Calculated properties

| formula | space group | method | electron effective mass [electron masses] |
|---|---|---|---|
| AuCuGa₂Se₄ | I-4 | HSE06 | 0.08 |